CCHCHCHCHC adsorbed on Ir(111) precovered with 5.8 O per nm², 1.03 nm² cell
functional: optB88-vdW//rev-vdW-DF2
remark: the same calculation in rev-vdW-DF2 missed its lab check on clean surfaces
formation energy (against CH4(g) and H2(g)): 6.48 eV
change in adsorption energy from the clean surface (positive if weaker): 0.95 eV

elementary step NH* + O* → OH* + N* on tetragonal WSi$_{2}$(112) with Si termination
functional: RPBE//rev-vdW-DF2
remark: not checked against measurements; the surface itself rearranges
reaction energy (each species adsorbed separately): -0.24 eV

polar orthorhombic HfO$_{2}$ (space group Pca2$_{1}$), interstitial silver diffusion, path: the lowest for long-range travel along one line, charge +1
functional: r2SCAN
remark: a rival form or path lies close; it may have changed its form; not checked against measurements
migration barrier at -2% biaxial strain in the (001) plane: 1.556 eV

SiO2 on Si(001) (model 2), O atom (bonded to 2 Si at 1.62 to 1.64 Å with an angle of 142°; 3.5 Å from the defect's centre; 1.4 Å into the amorphous SiO2 from the interface) at a Si dangling bond (backed by three Si, a model of the Pb1 centre) (charge +1; 1.4 Å into the Si from the interface) in a stack
functional: r2SCAN ΔSCF on HSE06 geometries
remark: atoms' shifts narrowly missed their lab check; one small model of the interface
core-level O 1s binding-energy shift (relative to the mean line inside the amorphous SiO2 without the defect): 0.08 eV

amorphous indium gallium oxide (1:1 In:Ga) with one O replaced by N, O site originally coordinated by Ga (1.81 Å) and two In (2.05 and 2.21 Å)
functional: HISS
remark: a learned potential made the glass; not checked against measurements, and a related check on crystals missed; a single hole may be bound too weakly; one site in one model
transition level below conduction band (+1/0): 1.26 eV
transition level below conduction band (0/-1): 1.04 eV
transition level above valence band (+1/0): 2.28 eV
transition level above valence band (0/-1): 2.49 eV

a-InGaZnO$_{4}$, O atom (neighbours Ga at 1.89 Å (which has 4 O), Ga at 1.90 Å (4 O), In at 2.28 Å (6 O)), melt-quench model no. 5, without defects
functional: HSE06 ΔSCF on r2SCAN geometries
remark: not checked against measurements; a learned potential made the glass
core-level O 1s binding-energy shift (relative to its element's mean in the defect-free film): 0.22 eV

HfO$_{2}$:Sc (Pca2₁, 6.25% cation-site substitution, 1.56% of O sites vacant for charge balance), at zero stress, one Hf$_{30}$Sc$_{2}$O$_{63}$ SQS realization, spatially uniform switching, roles of polar and spacer layers exchanged
functional: r2SCAN
remark: the same calculation in r2SCAN+rVV10 missed its lab check; another path to the same state is lower; real films switch at far lower fields
intrinsic coercive field from the path's steepest slope (forward): 19.4 MV/cm
intrinsic coercive field from the path's steepest slope (backward): 13.1 MV/cm

the gas-phase dissociative ionization e⁻ + Ir(NMe2) → Ir⁺ + NMe2 + 2 e⁻
functional: B2GP-PLYP-D3(BJ)//ωB97X-D3(BJ)
remark: not checked against measurements; a ground state's spin is unsure
thermochemical threshold energy at 0 K: 11.75 eV

amorphous indium gallium zinc oxide with an atomic ratio of In:Ga:Zn = 2:2:1, O atom (bonded to 3 Ga at 1.86 to 1.98 Å), melt-quench model no. 8, without defects
functional: r2SCAN
remark: such values missed their lab check; a learned potential made the glass
quadrupole coupling C_Q of ¹⁷O: 4.49 MHz
field-gradient asymmetry η: 0.39

Gd-doped wurtzite GaN with Gd on 33.3% of cation sites, (0001) film, +3% biaxial strain, one Ga$_{32}$Gd$_{16}$N$_{48}$ SQS
functional: LDA
remark: not checked against measurements
longitudinal sound speed along c at open circuit: 5.82 km/s

Al-terminated (001) surface of θ-CuAl$_{2}$ with one first-layer Al atom replaced by Si
functional: rev-vdW-DF2
height of Si above the clean surface's top atoms: -0.26 Å
displacement of Si from the lattice site: 0.34 Å
distance from Si to the nearest Cu: 2.42 Å
distance from Si to the nearest Al: 2.52 Å
Bader charge of Si: -0.85 e
largest displacement of a host atom: 0.10 Å

HNMe2 adsorbed on bare TiN(100), 0.86 intact molecules per nm²
functional: vdW-DF2
shortest bond from adsorbate N to surface Ti: 2.42 Å

layered hexagonal (held flat) GaN with Ca on 4.17% of the cation sites and Si on 4.17% of the cation sites, stress-free, one quasi-random Ga44Ca2Si2N48 cell
functional: r2SCAN
remark: not checked against measurements
energy relative to the wurtzite phase: 478.8 meV per formula unit

non-crystalline SiO$_{2}$ with 4.1 surface OH groups per square nanometer, reaction Mo(CO)6 → Mo(CO)5* + CO at a full inhibitor layer of 1,3-dimethylimidazol-2-ylidene (bound by IMe + H* → C5H9N2*; 0.7 per nm²), surface cell area 1.45 nm², p = 10 Pa
functional: transition-state theory on rev-vdW-DF2//r2SCAN+rVV10
remark: not checked against measurements; one patch of a glass that a learned potential made; the slab has a lower form; with estimated vibrations
Arrhenius activation energy of desorption of the gaseous product (250 °C): 0.11 eV
log10 of the rate constant of desorption of the gaseous product in s⁻¹ (250 °C): 12.5

the reaction ScBr3* + AlI2* → AlBrI2* + ScBr2* on Al/Sc-terminated Al3Sc(111)
functional: optB88-vdW//rev-vdW-DF2
remark: this method puts whole depositions too far uphill
reaction energy (each species adsorbed separately): 0.74 eV

gas-phase dissociative ionization e⁻ + AlMe(OAc) → AlMe + OAc⁺ (rearranged) + 2 e⁻
functional: CCSD(T)//ωB97X-D3(BJ)
remark: not checked against measurements
thermochemical threshold energy at 0 K: 11.88 eV

H at an interstitial site in amorphous Ga-Zn oxide (Ga:Zn = 1:2 at. ratio), sample #3 (156 atoms), Fermi level at the CBM, relative to ½H$_{2}$
functional: r2SCAN
remark: a learned potential made the glass; not checked against measurements
formation energy at the most stable site (charge +1): -1.00 eV
formation energy at the most stable site (charge -1, counting only the hydride at -1): 0.38 eV

rock-salt HfN Σ3 (110)/(114)[1$\bar{1}$0] asymmetric tilt grain boundary
functional: RPBE
remark: not checked against measurements; a lower structure may exist
grain boundary energy: 0.756 J/m²

the gas-phase reaction Se(OH) → Se + OH
functional: ωB97M(2)//PBE0-D3(BJ)
remark: not checked against measurements
bond dissociation enthalpy at 298 K: 279.2 kJ/mol

neutral Si–N hydrolysis of Si(OH)$_{3}$-NHSiF$_{3}$ (Si3N4 cluster model) in water, associative reaction in pure water with 3 more waters included explicitly
functional: r2SCAN-D4/SMD//B3LYP-D4
remark: this method missed its lab check; the change with temperature is unreliable; ωB97M-V's Si-N barriers are far below those from measured etch rates
log10 of the Eyring rate per bond in s⁻¹ (80 °C, in pure water): 0.8
log10 of the Eyring rate per bond in s⁻¹ (160 °C, in pure water): 1.2

alpha-O$_{2}$Te (space group P4$_{1}$2$_{1}$2), tantalum replacing tellurium ($\mathrm{Ta_{Te}}$), each chemical potential set to the energy per atom of the pure element
functional: HSE06
remark: a hybrid suits this metal reservoir poorly; not checked against measurements
formation energy with Fermi level in mid gap: -5.28 eV
most stable charge with Fermi level in mid gap: 1 e
formation energy with Fermi level at valence band top (charge +1): -7.38 eV
formation energy with Fermi level at valence band top (charge -1): -2.34 eV

Si, interstitial zinc ($\mathrm{Zn_{i}}$), net magnetization 1 μB (q = +1), 0 μB (q = 0)
functional: DD-r2SCAN
mass-weighted displacement ΔQ between the charge states (+1/0): 0.27 amu^½ Å
largest displacement of an atom between the charge states (+1/0): 0.01 Å

HfO$_{2}$ + 9.38 at.% Ni (cation basis), orthorhombic Pbca, antipolar, with 4.69% of O sites empty to balance the dopant charge, fully relaxed Hf$_{29}$Ni$_{3}$O$_{61}$ supercell, one special quasi-random structure
functional: LDA
remark: not checked against measurements; an electronic state is unsure
shortest edge of the pseudocubic cell: 4.953 Å
middle edge of the pseudocubic cell: 5.011 Å
longest edge of the pseudocubic cell: 5.123 Å

Cl substituting for Al at the Σ7 (321)[-111] symmetric tilt grain boundary in CsCl-type NiAl, one solute atom per 0.92 nm²
functional: r2SCAN
remark: not checked against measurements; the solute relaxes over 1 Å off that site
segregation energy from a substitutional site in bulk NiAl (negative if bound) (most stable site): -1.68 eV